First-principles data

Formula & System & Method & Remark & Result \\
\hline
substitution of C2H4NO2⁻ for H2O in aqueous [Mn(H2O)6]³⁺ to form [Mn(C2H5NO2)(OH)(H2O)4]²⁺ & ligand, in any protonation state: glycinate & r²SCAN-D4/SMD//B3LYP-D4 with no outer waters & the same calculation in ωB97M-V/SMD missed its lab check; the method's mean absolute error on like measurements is 10.1 log units & base-10 logarithm of the binding constant K at 25 °C 32.7 \\
the aqueous equilibrium [Y(SO4)(H2O)7]⁺ + SO4²⁻ ⇌ [Y(SO4)2(H2O)6]⁻ + H2O & ligand, in any protonation state: sulfate & r²SCAN-D4/SMD//B3LYP-D4 with 12 explicit outer waters & the same calculation in ωB97M-V/SMD missed its lab check; the method's mean absolute error on like measurements is 2.9 log units & base-10 logarithm of the binding constant K at 25 °C 5.3 \\
reaction [Ga(H2O)6]³⁺ + C8H4O4²⁻ ⇌ [Ga(C8H4O4)(H2O)4]⁺ + 2 H2O in aqueous solution & ligand, in any protonation state: phthalate & ωB97M-V/C-PCM//B3LYP-D4 with no outer waters & the same calculation in ωB97M-V/SMD missed its lab check & base-10 logarithm of the binding constant K at 25 °C 34.5 \\
reaction [V(H2O)6]³⁺ + C3H2O4²⁻ ⇌ [V(C3H2O4)(H2O)4]⁺ + 2 H2O in aqueous solution & ligand, in any protonation state: malonate & r²SCAN-D4/SMD//B3LYP-D4 with 12 explicit outer waters & the same calculation in ωB97M-V/SMD missed its lab check; the method's mean absolute error on like measurements is 2.9 log units & base-10 logarithm of the binding constant K at 25 °C 10.1 \\
the aqueous equilibrium [Mn(H2O)6]³⁺ + HPO4²⁻ ⇌ [Mn(H2PO4)(OH)(H2O)4]⁺ + H2O & ligand, in any protonation state: phosphate & ωB97M-V/SMD//B3LYP-D4 with 12 explicit outer waters & this method missed its lab check; the method's mean absolute error on like measurements is 2.5 log units & base-10 logarithm of the binding constant K at 25 °C 10.0; standard reaction free energy ΔG° at 25 °C -56.9 kJ/mol \\
reaction [Mg(H2O)6]²⁺ + C10H12N2O8⁴⁻ = [Mg(C10H12N2O8)(H2O)]²⁻ + 5 H2O in water & ligand, in any protonation state: ethylenediaminetetraacetate & r²SCAN-D4/SMD//B3LYP-D4 with no outer waters & the same calculation in ωB97M-V/SMD missed its lab check; the method's mean absolute error on like measurements is 10.1 log units & base-10 logarithm of the binding constant K at 25 °C 33.4 \\
equilibrium [CeF3(H2O)4](aq) + F⁻(aq) ⇌ [CeF4(H2O)3]⁻(aq) + H2O & - & ωB97M-V/SMD//B3LYP-D4 with no outer waters & this method missed its lab check; the method's mean absolute error on like measurements is 9.3 log units & base-10 logarithm of the binding constant K at 25 °C 9.9; standard reaction free energy ΔG° at 25 °C -56.7 kJ/mol \\
formation of [Fe(NO3)2(H2O)3] and 2 H2O from [Fe(NO3)(H2O)5]⁺ and NO3⁻ in aqueous solution & ligand, in any protonation state: nitrate & ωB97M-V/C-PCM//B3LYP-D4 with no outer waters & the same calculation in ωB97M-V/SMD missed its lab check & base-10 logarithm of the binding constant K at 25 °C 4.6 \\
reaction [Ir(H2O)6]³⁺ + C3H2O4²⁻ ⇌ [Ir(C3H2O4)(H2O)4]⁺ + 2 H2O in aqueous solution & ligand, in any protonation state: malonate & PBE0-D3(BJ)/SMD//B3LYP-D4 with 12 explicit outer waters & the same calculation in ωB97M-V/SMD missed its lab check; the method's mean absolute error on like measurements is 3.3 log units & base-10 logarithm of the binding constant K at 25 °C 15.3 \\
the aqueous equilibrium [SnCl2(H2O)] + Cl⁻ ⇌ [SnCl3]⁻ + H2O & - & DLPNO-CCSD(T)/CBS//B3LYP-D4 plus ωB97M-V/SMD solvation with no outer waters & the same calculation in ωB97M-V/SMD missed its lab check; the method's mean absolute error on like measurements is 9.5 log units & base-10 logarithm of the binding constant K at 25 °C 10.0 \\
formation of [Pd(C2H4NO2)2] and 2 H2O from [Pd(C2H4NO2)(H2O)2]⁺ and C2H4NO2⁻ in aqueous solution & ligand, in any protonation state: glycinate & DLPNO-CCSD(T)/CBS//B3LYP-D4 plus ωB97M-V/SMD solvation with no outer waters & the same calculation in ωB97M-V/SMD missed its lab check; the method's mean absolute error on like measurements is 9.5 log units; a structure keeps a stray imaginary mode & base-10 logarithm of the binding constant K at 25 °C 21.9 \\
the aqueous equilibrium [In(H2O)6]³⁺ + C3H6NO2⁻ ⇌ [In(C3H7NO2)(OH)(H2O)4]²⁺ + H2O & ligand, in any protonation state: L-alaninate & PBE0-D3(BJ)/SMD//B3LYP-D4 with no outer waters & the same calculation in ωB97M-V/SMD missed its lab check; the method's mean absolute error on like measurements is 10.0 log units & base-10 logarithm of the binding constant K at 25 °C 19.3 \\
aqueous complexation reaction In(C2H3O2)2(H2O)4⁺ + C2H3O2⁻ = In(C2H3O2)3(H2O)3⁰ + H2O & ligand, in any protonation state: acetate & PBE0-D3(BJ)/SMD//B3LYP-D4 with 12 explicit outer waters & the same calculation in ωB97M-V/SMD missed its lab check; the method's mean absolute error on like measurements is 3.3 log units & base-10 logarithm of the binding constant K at 25 °C 3.5 \\
solution-phase equilibrium C2H6O7P2²⁻ + [VO(H2O)5]²⁺ ⇌ [VO(C2H6O7P2)(H2O)3]⁰ + 2 H2O (solvent: water) & ligand, in any protonation state: 1-hydroxyethane-1,1-diphosphonate & LC-ωPBE-D3(BJ)/SMD//B3LYP-D4 with no outer waters & the same calculation in ωB97M-V/SMD missed its lab check; the method's mean absolute error on like measurements is 10.4 log units & base-10 logarithm of the binding constant K at 25 °C 20.8 \\
ligand exchange reaction [Pd(C3H4N2)(H2O)3]²⁺ + C3H4N2 → [Pd(C3H4N2)2(H2O)2]²⁺ + H2O in water & ligand, in any protonation state: pyrazole & r²SCAN-D4/SMD//B3LYP-D4 with 12 explicit outer waters & the same calculation in ωB97M-V/SMD missed its lab check; the method's mean absolute error on like measurements is 2.9 log units & base-10 logarithm of the binding constant K at 25 °C 9.1 \\
formation of [Co(C6H12NO4)(H2O)2]⁺ from [Co(H2O)6]²⁺ and C6H12NO4⁻ with release of 4 H2O in aqueous solution & ligand, in any protonation state: bicinate & ωB97M-V/C-PCM//B3LYP-D4 with no outer waters & the same calculation in ωB97M-V/SMD missed its lab check & base-10 logarithm of the binding constant K at 25 °C 20.1 \\